Simulation summary

DD-r2SCANH with spin-orbit coupling predicts that Ca₂BaLi₄Si₂N₆ (space group C2/m, #12) has a theoretical E_gap of 3.86 eV.
HSE06 gives CuBaN (space group C2/c, #15) a theoretical E_gap of 0.56 eV.